First-principles data

Task: estimate the MACE-MPA-0 (machine-learned potential) result for InNi5 [#189].
Answer: polycrystalline shear modulus in the Voigt-Reuss-Hill approximation 60.22 GPa, Young's modulus (Voigt–Reuss–Hill average) 159.7 GPa, C11 219.9 GPa, C12 113.5 GPa, C13 108.4 GPa and C33 283.8 GPa

Q: What does hybrid DFT (HSE06) give for Cd3S2Te [Cm] (+4.5% biaxial strain in the (001) plane)?
A: The effective mass of electrons is 0.14 m_e.

Task: estimate the HLE17 result for NaRhS2 [R-3m].
Answer: calculated smallest valence-to-conduction band gap at the same k-point 1.532 eV

Q: What does DFT (r2SCAN) give for O2RbSm [#166] (remark: doubtful: it includes the strain energy of another functional's geometry)?
A: The ΔEf is -2.70 eV per atom.

Q: What does DFT (r2SCAN) give for Au3SiY2 [#25] (+0.5% biaxial strain parallel to (100))?
A: The DOS within ~0.2 eV of EF is 0.414 states/eV per atom and the average in-plane normal stress (+ tensile, − compressive) is 1.324 GPa.

Task: estimate the AM05 result for CaBi2TiO6 [R3] (remark: doubtful).
Answer: mh* (harmonic average over directions) 2.938 m_e

Task: estimate the hybrid DFT (HSE06) result for Cl2ILi2Tl [#121].
Answer: cell volume per atom 27.4 Å^3/atom

Q: What does DFT (r2SCAN) give for Au2Cd3Sc2 [#166] (-2.4% biaxial strain parallel to (0001))?
A: The DOS within ~0.2 eV of EF is 0.437 states/eV per atom, the energy relative to the unstrained structure is 15.06 meV atom⁻¹ and the average in-plane normal stress (+ tensile, − compressive) is -4.808 GPa.

Task: estimate the RPA@r²SCAN result for Al3MoRu2 [#123].
Answer: ΔEf -0.47 eV per atom

Q: What does DFT (r2SCAN) give for Hf6NiGa2 [P-62m] (-1.5% uniaxial strain along [0001], other dimensions held)?
A: The mean NN distance is 2.728 Å, the shortest Hf nearest-neighbour distance is 2.553 Å and the largest Hf–ligand distance in the first coordination shell is 3.294 Å.

Q: What does MACE-MPA-0 (machine-learned potential) give for As2BaNbO8 [#164]?
A: The ΔEf is -2.05 eV per atom.

Q: What does SCAN+rVV10 give for EuLiP [P63/mmc]?
A: The DOS within ~0.2 eV of EF is 1.159 states/eV per atom, the electron spin polarization in an energy window around EF is 100 % and the largest atomic spin magnetic moment is 6.628 Bohr magnetons.

Q: What does DFT (r2SCAN) give for As4Ga4InN [#160]?
A: The cell volume per atom is 21.2 Å^3/atom.

Q: What does DFT (PBEsol) give for NaLiNb2Se4 [P-3m1]?
A: The bulk modulus K is 71 GPa.

Task: estimate the DFT (r2SCAN) result for Mo2RuTi2 [#139].
Answer: ΔEf -0.46 eV per atom

Q: What does SOGGA give for Al5As4Bi2In [#156]?
A: The ΔEf is -0.08 eV per atom.